First-principles data

DD-PBE0 predicts that two hydrogen atoms substituting for one oxygen atom in a low-density amorphous InGaZnO4 model (5.24 g/cm³) (site average) (remark: a learned potential made the glass; not checked against measurements) has a transition level (2+/0) below E_c of 0.17 eV and a position of the +2/0 charge-state transition below the conduction band bottom, once each charge state has taken any downhill hop of 0.30 eV.